We ran r2SCAN on oxygen interstitial near the heterointerface of an amorphous SiO2 film on amorphous InGaZnO4 (in the amorphous InGaZnO4 layer, 5.7 Å away from interface 1, +2 state bound to 1 In + 1 O + 1 Zn, -2 state to 2 Ga + 1 In + 1 Zn) (remark: one site in one model; the defect moves or rebonds away from this site; not converged with the cell's size; an unsure charge correction; its depth differs with its charge; the same calculation in HSE06 missed its lab check) and found that its effective correlation energy U_eff at charge state +1 is -0.15 eV.
When Al(Si)–Al(Si) in Si2N2O in Cmc21, No. 36 (charge -1, spin 1/2, about C1 symmetry, nucleus: Si with 1 O at 1.62 Å and 3 N at 1.71 to 1.73 Å, 1.73 Å from the atom with the most spin) is calculated with PBEsol on HSE06 geometries (remark: the isotropic part lacks core polarization), the isotropic hyperfine constant a(²⁹Si) is 23.7 MHz and the ²⁹Si anisotropic HFCC A_aniso (A∥ = A_iso + 2A_aniso) is -0.45 MHz.
We ran r2SCAN on interstitial Cr diffusion in Ni2Si in Pnma, No. 62 (cell setting with b < a < c) and found that its Q_Bader(Cr), lowest-energy state is 0.85 e, its local magnetic moment on Cr in the most stable configuration is 2.90 μB, its ground-state relaxation volume is 22.2 Å^3, its shortest Cr–Si interatomic distance in the most stable configuration is 2.46 Å and its shortest Cr–Ni interatomic distance in the most stable configuration is 2.59 Å.
We ran rev-vdW-DF2 on the reaction Mo(C6H6)2* → Mo(cyclo[CCHCHCHCHCH])(C6H6)* + H* on Si-terminated tetragonal MoSi2(112) (remark: this method missed its lab check; the barrier may be too low, as DFT didn't follow the whole path; the barrier may be far too high, as the top wasn't joined to the reactant; no saddle, as the path falls straight to the products) and found that its maximum energy along the proposed reaction path, relative to the adsorbed reactant is 0.56 eV and its E_max(proposed path) − E(gas-phase reactant) is -0.48 eV.
When an N atom (in FN; bonded to F, and to 4 Cu of the surface) of reacted NF3 (split into FN (on Cu) and 2 × F (on Cu)) on bare Cu(100) (coverage 0.99 per nm²) is calculated with r²SCAN ΔSCF on r²SCAN+rVV10 geometries (remark: its lab check passed, but had no case like this; other products may be lower), the binding energy of the N 1s photoemission line (zero at the Fermi level, calibrated using one measured line) is 398.27 eV.
When the aqueous cleavage of the Si-Si bond of Si(SiH3)3-SiH3 (a cluster model of silicon) by water (helped by H3PO4) (3 further explicit waters, etchant at 1 mol/L, associative path) is calculated with PBE0-D3(BJ)/SMD//B3LYP-D4 (remark: this method missed its lab check), the Gibbs free energy of the reactant complex relative to the separated reactants at 25 °C is 25.6 kJ mol⁻¹, the relative free energy ΔG of the adduct IM1 at 25 °C (separated reactants taken as zero) is 151.4 kJ mol⁻¹, the G(TS2) − G(separated reactants) for the Si–Si bond-breaking step at 25 °C is 164.9 kJ mol⁻¹, the Gibbs free energy of the second intermediate (bond cleaved, new group on the central atom) relative to the separated reactants at 25 °C is 153.9 kJ mol⁻¹ and the relative free energy of the product complex (PC) at 25 °C, with the sum of the isolated reactants set to zero is 7.6 kJ mol⁻¹.
When H2O adsorbed on Ir(211) precovered with 12.8 F per nm² (1.09 nm² cell) is calculated with r²SCAN+rVV10//rev-vdW-DF2 (remark: the same calculation in rev-vdW-DF2 missed its lab check on clean surfaces; the layer rearranges into a higher form than its reference, and a lower one may exist), the E_ads (negative if bound) is -1.38 eV and the change in adsorbate binding energy from the clean surface (positive = weakened, negative = strengthened) is -0.48 eV.
When aqueous-phase Si–Br cleavage through H3PO4 attack on a Si(SiH3)3–Br cluster representing silicon after halogen etching (microsolvated by 3 extra waters, 1 mol/L etchant, associative route) is calculated with B3LYP-D4/C-PCM (remark: this method missed its lab check), the free energy rise between the two structures that determine the ωB97M-V barrier (25 °C) is 31.5 kJ mol⁻¹.